Calculated properties

DFT-r2SCAN gives Ba4Bi2S (space group I4/mmm, #139) an E_form of -1.5 eV atom⁻¹.
DFT-HSE06 predicts that Zr3Ir2RhAl3 (10-10) (space group P-62m, #189) (slab thickness = 18.3 Å) has a computed band gap Eg of 0.0 eV.
DFT-r2SCAN gives BaAgCuAs2 (space group P4/nmm, #129) a density of electronic states g(E) within roughly 0.4 eV on either side of the Fermi level of 0.382 states/eV per atom.
DFT-HSE06 gives a Fe dopant on a Zn site in kesterite CZTS (substitution level 1/4) a computed largest eigenvalue gap in the neighborhood of the Fermi level of 1.407 eV, a computed highest occupied to lowest unoccupied eigenvalue gap of 1.407 eV, a net μ_spin per cell of 4 μ_B and a maximum local spin moment of 3.527 μ_B.
DFT-PBEsol gives LuMn2Ge2 (space group I4/mmm) a volume of 16 A^3/atom.
DFT-HSE06 gives VAlO3 (100) (space group P21/m, #11) (slab thickness = 4.9 Å) (remark: not the ground state) a maximum local spin moment of 1.471 μ_B.
DFT-HSE06 gives Au2Ag3In2 (space group C2/m, #12) a density of electronic states g(E) within roughly 0.2 eV on either side of the Fermi level of 0.234 states/eV per atom.
DFT (LDA) predicts that Mg15Rh3Cu2Hg (space group C2/m, #12) has a density of electronic states g(E) within roughly 0.4 eV on either side of the Fermi level of 0.416 states/eV per atom.
r2SCAN+D3(BJ) predicts that cadmium metagermanate (001) (space group C2/c, #15) (slab thickness = 10.5 Å) has an E_vac − E_CBM of 4.9 eV.
DFT-HSE06 gives a W dopant on a Ta site in TaRu3B (space group Pm-3m, #221) (substitution level 1/8) a density of electronic states g(E) within roughly 0.4 eV on either side of the Fermi level of 0.213 states/eV per atom.
PET-OMat-S (machine-learned potential) predicts that a neutral Si-on-Ge antisite in LaIrGe2Si (space group I4mm, #107) (relative to the pure elements, supercell of 25 atoms) has a formation energy of -0.2 eV.
DFT-PBEsol gives the neutral O vacancy (next to 1 Ge) in LaAlGeO5 (space group C2/c, #15) (48-atom supercell) a computed largest eigenvalue gap in the neighborhood of the Fermi level of 3.156 eV and a computed highest occupied to lowest unoccupied eigenvalue gap of 3.156 eV.
optB88-vdW gives a freestanding sheet of Ni2SeS3 an E_vac − E_VBM of 5.4 eV.
vdW-DF3-opt2 predicts that Zr3In (10-10) (space group P63/mmc, #194) (slab thickness = 10.8 Å) has a density of electronic states g(E) within roughly 0.2 eV on either side of the Fermi level of 1.020 states/eV per atom.
DFT-r2SCAN gives the (110) surface of TiPd2Zn3 (space group P4mm) (4.5 Å film) a ⟨dNN⟩ of 2.579 Å, an extent of the slab's atomic coordinates along the surface normal of 2.718 Å and a shortest interatomic distance of 2.526 Å.
DFT-r2SCAN predicts that As substituting for Zn (site 1 of 2) in Zn3V2O8 (space group Cmce) (1 in 6) has a net μ_spin per cell of 1 μ_B and a maximum local spin moment of 0.746 μ_B.